Simulation summary

Rh (Fm-3m), Br bound to a monovacancy, vacancies in equilibrium, under 1 bar each of HBr and H2, if no compound forms by r2SCAN meta-GGA (remark: not checked against measurements) → common logarithm of the equilibrium Br-to-host atom ratio in solid solution at 100 °C -50.6, common logarithm of the equilibrium Br-to-host atom ratio in solid solution at 400 °C -29.8, common logarithm of the equilibrium Br-to-host atom ratio in solid solution at 800 °C -20.1
P2 adsorbed on Al-terminated Al3Ti(110) by rev-vdW-DF2 → q_ads (Bader) -2.44 e, change in work function due to adsorption of one adsorbate per 1.4 nm² 0.11 eV, highest harmonic vibrational frequency of the adsorbate 391 1/cm
reaction Si2H6* → 2 SiH3* on Si-terminated C54-TiSi2(111) precovered with 3.7 N(CH3)2 per nm², 1.36 nm² cell by r2SCAN+rVV10//rev-vdW-DF2 (remark: the same calculation in rev-vdW-DF2 missed its lab check on clean surfaces' barriers; an adsorbed state may be short-lived; it may split as it lands; the layer rearranges into a higher form than its reference, and a lower one may exist) → transition-state energy relative to the adsorbed reactant 0.75 eV
alpha-Al2O3, N–N complex (N_O–N_O), charge -1, spin 1/2, about C1 symmetry, nucleus: N with 4 Al at 1.87 to 1.99 Å, part of the defect and with the most spin by HSE06 hybrid DFT → isotropic part of the nitrogen-14 hyperfine tensor 21.5 MHz, nitrogen-14 anisotropic hyperfine parameter (A∥ − a)/2 30.8 MHz, quadrupolar coupling constant C_Q for nitrogen-14 4.54 MHz, asymmetry parameter of the electric-field-gradient (EFG) tensor 0.11, ∫(ρ↑ − ρ↓) dV over the atom's Voronoi cell 0.629 electrons, site-projected net spin of s character (PAW sphere) 0.016 electrons
B2 PdAl (Pm-3m) by LAK (remark: not checked against measurements) → total Fermi surface area, summed over both spins 37.7 Å⁻², average Fermi velocity 11.4 ×10⁵ m/s, DOS at E_F 0.295 states/(eV atom)
the Σ3 (55-1)/(117)[1-10] asymmetric tilt grain boundary in fcc Au by r2SCAN meta-GGA (remark: not checked against measurements) → W_sep (work of separation) 1.81 J/m^2
anatase polymorph of TiO2 with 2 Al and 1 Mo incorporated substitutionally at Ti sites for every 8 formula units, lowest arrangement found, stress-free, space group Cm, the ideal anatase cell's axes a ≤ b by DFT (PBEsol) (remark: the same calculation in r2SCAN+rVV10 missed its lab check) → soft-mode frequency along the a axis 199 1/cm, soft phonon frequency for polarization along b 143 1/cm, soft-mode frequency (E ∥ c) 251 1/cm, fraction of the a-axis ionic permittivity due to the soft mode 0.23, soft-mode fraction of the ionic dielectric constant along b 0.15, soft-mode share of the c-axis lattice permittivity 0.19
amorphous MoO3 with 4.1 OH per nm² (a model of molybdenum's native oxide), reaction SiMe3(NMe2) → SiMe3* + NMe2* (SiMe3(NMe2) = (dimethylamino)trimethylsilane), 1.46 nm² cell by HSE06-D3(BJ)//r2SCAN+rVV10 (remark: r2SCAN+rVV10 missed its lab check on barriers; one patch of a glass that a learned potential made) → transition-state energy relative to the separated reactants 0.38 eV
amorphous InGaZnO4 (a-InGaZnO4), O atom (bonded to 1 In, 1 Ga and 2 Zn; 2.75 Å from the defect) at interstitial H (charge +1; as a hydroxyl; nearest metals Ga at 2.4 Å, Zn at 2.4 Å, Zn at 2.5 Å, Zn at 2.8 Å and Ga at 2.9 Å) by r2SCAN meta-GGA (remark: not checked against measurements; a learned potential made the glass; without the cell's charged background, about 0.2 eV higher per unit of positive charge; with the core hole its sign may differ) → O 1s XPS binding energy shift (initial-state approximation) referenced to the mean of all O sites in the defect-free film -0.11 eV, initial-state O 1s core-level binding energy shift relative to the same atom in the defect-free structure -0.12 eV
Ga-doped Ge (Fd-3m, 3.4×10²⁰ cm⁻³, 0.781 at.% substitutional Ga), periodic array of neutral dopants, at the undoped r2SCAN lattice, no spin-orbit coupling, conduction band edge taken at L by TASK on r2SCAN geometries (remark: the same calculation in HSE06 missed its lab check) → blue shift of the absorption edge 0.423 eV, m*_h,opt 0.251 m_0, plasma energy E_p without background dielectric screening 1.37 eV
La(NH2)3(g) dissociating to La(NH2)2(g) and NH2(g) by r2SCAN-D4//ωB97X-D3(BJ) (remark: not checked against measurements) → bond dissociation energy (BDE) at 0 K 3.84 eV
gaseous Zr(NH2)2(NMe2), name: diamido(dimethylamido)zirconium by ωB97M-V//ωB97X-D3(BJ) → ΔE for cation relaxation from the neutral equilibrium structure -0.13 eV